First-principles data

crystal	space group	case	theory	remark	result
BN	F-43m	vacancy of B, charge -3, atom: B with 4 N at 1.46 to 1.62 Å, 2.5 Å from the defect	r²SCAN	-	ground-state q_Bader(B) 2.20 e; B Bader charge variation ΔQ with respect to the perfect lattice 0.01 e
clean NiSi(010) surface (indexed in Pnma with b as the shortest axis)	-	B atom (in B2H5; bonded to 3 H and B, and to Si and Ni of the surface) of reacted B2H6 (split into B2H5 (on Ni and Si) and H (on Si)), adsorbed at an areal density of 0.89/nm²	r2SCAN on r2SCAN+rVV10 geometries	the thin slab distorts; the surface is metastable, as it has a lower form; other products may be lower	Bader atomic charge q(B) in the electronic ground state 0.66 e; final-state partial charge on B from Bader analysis, including the charge of the core hole -0.72 e; Bader electrons gained by the adsorbate upon core-hole creation (overestimates the charge transfer) 0.96
SiC	P63mc, no. 186	B on C's site at the quadruple Shockley stacking fault (4,4) on (0001), 4H polytype, Zhdanov symbol read towards the Si-terminated face, charge state q = -1	r2SCAN (VASP)	-	Q_Bader(B), site nearest the fault plane -2.6 e; closest boron–silicon contact at the position nearest the plane of the fault 1.903 Å; B off-site displacement (site nearest the fault plane) 0.00 Å; Bader charge on B in the bulk-like region far from the fault -2.6 e; smallest boron–silicon separation well away from the fault 1.906 Å; off-center displacement of B far from the fault 0.01 Å
amorphous SiO2 surface with OH at an areal density of 4.1 nm⁻²	-	B atom (in BCl2; bonded to 2 Cl, and to O of the surface) of the adsorbed product of the step O-H* + BCl3 → O-BCl2* + HCl, adsorbed at an areal density of 0.69/nm²	r2SCAN on r2SCAN+rVV10 geometries	one small patch, and a learned potential made the glass; the surface is metastable, as it has a lower form; the product may have lower forms	Bader atomic charge q(B) in the electronic ground state 2.18 e; final-state partial charge on B from Bader analysis, including the charge of the core hole 1.21 e; Bader electrons gained by the adsorbate upon core-hole creation (overestimates the charge transfer) 0.46